compound & space group & theory & result \\
\hline
AgSrSF & #129 & r2SCAN shifted to the HSE06 gap & n⊥c (λ = 589 nm) 2.35; real part of the refractive index for E ∥ c at 589 nm 2.30 \\
ZrHgSe₂ & #166 & r2SCAN+rVV10 shifted to the HSE06 gap & n⊥c (λ = 589 nm) 4.72; real part of the refractive index for E ∥ c at 589 nm 2.88 \\
NaTlCa2F8 & Pmmm & r2SCAN shifted to the HSE06 gap & refractive index at 589 nm for light polarized along a 1.52; nb(589 nm) 1.54; real part of the refractive index for E ∥ c at 589 nm 1.56 \\
Bi2Cu2O2SeS & P4mm & r2SCAN shifted to the HSE06 gap with spin–orbit coupling & n⊥c (λ = 589 nm) 3.76; real part of the refractive index for E ∥ c at 589 nm 3.94 \\
FrGeCl₃ & #160 & r2SCAN+rVV10 shifted to the HSE06 gap & n⊥c (λ = 589 nm) 2.14; real part of the refractive index for E ∥ c at 589 nm 2.09 \\
C₂₂H₁₈N₄O₆ & #2 & r2SCAN+rVV10 shifted to the HSE06 gap & index of refraction at 46° to the a-axis for a wavelength of 589 nm 1.53; 589 nm refractive index along an indicatrix axis inclined at 6° to b 2.09; principal index of refraction at λ = 589 nm with vibration direction 36° from c 2.33 \\
W2MoTe2Se4 & P3m1 & r2SCAN+rVV10 shifted to the HSE06 gap & n⊥c (λ = 589 nm) 4.70; real part of the refractive index for E ∥ c at 589 nm 3.51 \\
Na₃VS₃O₁₂ & #2 & r2SCAN+U shifted to the HSE06 gap & principal index of refraction at λ = 589 nm with vibration direction 24° from c 1.62; 589 nm refractive index along an indicatrix axis inclined at 14° to b 1.63; index of refraction at 55° to the a-axis for a wavelength of 589 nm 1.65 \\